First-principles data

interstitial H in amorphous In2O3 (in cells of 150 atoms) (mean over sites) was studied in HISS (remark: a learned potential made the glass; not checked against measurements), where its conduction band minimum minus the (+1/-1) transition level (hydride centers only at charge -1) equals -1.18 eV.
Within DFT-HSE06, an O vacancy holding one H in amorphous In-Si oxide (In:Si = 5:1) (4-In environment, 5-site mean) (remark: a learned potential made the glass; not checked against measurements; the RPA puts such levels lower in energy; some of its traps are shallow in r2SCAN, and may ionise in a larger cell; leaves out sites that trap nothing; at some sites another trap is over 1 eV lower) is found to have a transition level ε(+/−) measured down from the CBM of -0.89 eV and a thermodynamic transition level ε(+1/-1) measured downwards from the CBM, after any downhill hop in each charge state of -1.14 eV.
N on O's site in amorphous In-Zn oxide (In:Zn = 1:2) (at an O site originally bonded to Zn at 1.94 Å, In at 2.17 Å, In at 2.17 Å, Zn at 2.32 Å) was studied in DD-PBE0 (remark: a learned potential made the glass; not checked against measurements, and a related check on crystals missed; one site in one model; includes a lasting rearrangement of the glass), where its transition level ε(+/−) measured down from the CBM equals 0.97 eV and its transition level ε(+/−) measured from the VBM equals 1.81 eV.
The point defect Si(O) in alpha-Ga2O3 (R-3c) was studied in r2SCAN with HSE06 band edges (remark: an unsure finite-size correction; the host's gap may be too narrow), where its transition level ε(4+/2+) measured down from the CBM equals 0.79 eV.